Calculated properties

## Zn2CuAg [Imma]
optPBE-vdW results
density of states within about 0.4 eV of the Fermi energy: 0.274 states/eV per atom

## YAu8Al2 [C2/m]
r2SCAN+D3(BJ)-ATM results
density of states within about 0.4 eV of the Fermi energy: 0.279 states/eV per atom

## Zr2AuAl2 [C2/m], Pd-for-Au substitution, Pd doping level: 8.33%
DFT-HSE06 results
density of states within about 0.4 eV of the Fermi energy: 0.429 states/eV per atom

## SrHf14Si9 [C2/m], middle impurity pair
DFT-PBEsol results
density of states within about 0.4 eV of the Fermi energy: 0.541 states/eV per atom

## V3SnO8 [P2], Ta-for-vanadium substitution (site 2 of 3), 1/6 substitution
DFT-PBEsol results
density of states within about 0.4 eV of the Fermi energy: 0.410 states/eV per atom
spin polarisation near the Fermi level: 93.66 %
M_tot per cell: 6 Bohr magnetons
maximum spin magnetic moment on a single atom: 1.183 Bohr magnetons

## Ca3Pt3NiPd2Ge6 [F222]
DFT-PBEsol results
density of states within about 0.4 eV of the Fermi energy: 0.526 states/eV per atom
G_Hill: 26.67 GPa
polycrystalline Young's modulus (Hill): 73.60 GPa
maximum phonon frequency at Γ (simulation cell): 246.2 cm-1
Voigt-Reuss-Hill Poisson ratio ν_VRH: 0.380
aggregate compressional wave velocity VP: 3.995 km s⁻¹

## PtNi3CuAl3 [P4mm], Pd-for-Pt substitution, 1/4 substitution
r2SCAN+rVV10 results
density of states within about 0.4 eV of the Fermi energy: 0.408 states/eV per atom

## Hf2Zr4Sn2Ge [Amm2]
DFT-r2SCAN results
density of states within about 0.4 eV of the Fermi energy: 0.481 states/eV per atom
enthalpy of mixing ΔH_mix from the P-62m end members Hf6Sn2Ge and Zr6Sn2Ge: -28.43 meV atom⁻¹